{"formula": "ceria (CeO2)", "sg": "Fm-3m", "case": "Cl on O's site, in the growth that favours it most", "xc": "r²SCAN with HSE06 band edges", "remark": "further charges may be stable", "ΔEf(q = +1) with the Fermi energy at the VBM [eV]": -0.20}
{"formula": "Cu2GeSe3", "sg": "Cc, monoclinic", "case": "Cu-on-Ge antisite (CuGe)", "xc": "r²SCAN with HSE06 band edges", "remark": "further charges may be stable", "number of unpaired spins in charge state -1": 2, "number of unpaired spins in charge state -2": 1}
{"formula": "Tm4O4(BO3)Cl", "sg": "P21/c, monoclinic", "case": "Cl-on-O antisite (ClO), 4e site, x = 0.18, y = 0.12, z = 0.28, in the growth limit that most favours the defect", "xc": "r²SCAN with HSE06 band edges", "ΔEf(q = +1) with the Fermi energy at the VBM [eV]": -1.77, "ΔEf(q = 0) with the Fermi energy at the VBM [eV]": 3.81, "ΔEf(q = -1) with the Fermi energy at the VBM [eV]": 9.56}
{"formula": "Mg2CdSeS2", "sg": "Cmc21", "case": "Ni on Mg's site", "xc": "r²SCAN+rVV10 with HSE06 band edges", "zero-phonon energy for electron capture at a centre of charge +1 [eV]": 2.70, "lattice reorganization energy λ (e⁻ capture, initial q = +1) [eV]": 0.40, "mean phonon energy ħω for electron capture at q = +1 [meV]": 34, "Huang–Rhys factor (lower bound) for electron capture in the +1 charge state": 11.8, "classical NMP barrier (e⁻ capture, initial charge state +1) [eV]": 3.31, "emission peak energy for radiative electron capture in charge state +1 [eV]": 2.30}
{"formula": "half-Heusler TiPtGe(111) slab", "sg": "F-43m, cubic", "case": "Ge termination above Pt, from the bulk band edges", "xc": "hybrid DFT (HSE06)", "E_vac − E_VBM [eV]": 5.22}
{"formula": "V3Au2(001) slab", "sg": "I4/mmm, tetragonal", "case": "Au termination above V", "xc": "DFT (r2SCAN)", "surface energy per unit area [J m-2]": 1.20}
{"formula": "SrZr(PO4)2", "sg": "P-1, triclinic", "case": "Zr interstitial (Zr_i)", "xc": "r²SCAN with HSE06 band edges", "(−/2−) level relative to the valence band maximum [eV]": 6.04, "(−/2−) level's depth below the conduction band minimum [eV]": 0.05}
{"formula": "BaHfF6", "sg": "Cmme", "case": "interstitial Hf, in the growth that favours it most", "xc": "r²SCAN with HSE06 band edges", "remark": "further charges may be stable", "ΔEf(q = +4) with the Fermi energy at the VBM [eV]": -21.75, "ΔEf(q = +3) with the Fermi energy at the VBM [eV]": -16.13, "ΔEf(q = +2) with the Fermi energy at the VBM [eV]": -9.53, "ΔEf(q = +1) with the Fermi energy at the VBM [eV]": -2.41}
{"formula": "Cs2NaCoCl6", "sg": "Immm, orthorhombic", "case": "Na diffusing interstitially, ion charge: 1, path: the easiest", "xc": "r²SCAN+U+rVV10 on a learned potential's paths", "migration energy barrier [eV]": 0.45}
{"formula": "Co2Fe0.25V0.75Al", "sg": "Fm-3m", "case": "random alloy", "xc": "DFT (r2SCAN)", "mean absolute spin magnetic moment within Co atomic spheres [μB]": 1.16, "mean absolute spin magnetic moment within Fe atomic spheres [μB]": 3.06}
{"formula": "trigonal BaCu2GeS4", "sg": "P3121, No. 152", "case": "Nd dopant on a Cu site", "xc": "r²SCAN with HSE06 band edges", "remark": "further charges may be stable", "full width at half maximum of the emission band at 300 K for electron capture at charge +1 [eV]": 0.38}
{"formula": "AlVF6", "sg": "R-3, rhombohedral", "xc": "r²SCAN+U", "formation enthalpy [eV atom⁻¹]": -3.53}